Calculated properties

| Formula | Space group | Method | ε$_{2}$^inter(3 eV) | ε$_{2}$^inter(5 eV) |
|---|---|---|---|---|
| La$_{4}$PdN | C2/c | r²SCAN | 6.6 | 6.5 |